HSE06 on r2SCAN geometries gives an In atom (bonded to 5 O; 2.93 Å from the defect) at interstitial H (charge -1; as a hydroxyl; nearest metals Ga at 2.4 Å, In at 2.5 Å, In at 2.7 Å, In at 2.9 Å and In at 3.1 Å) in amorphous InGaZnO4 (remark: such values missed their lab check, which had only other elements; a learned potential made the glass; metals trap two of the electrons, and in HSE06 such forms are almost never as stable as charge +1; includes a lasting rearrangement of the glass; the sign means little, as η is near 1) a quadrupole coupling C_Q of ¹¹⁵In of -146 MHz.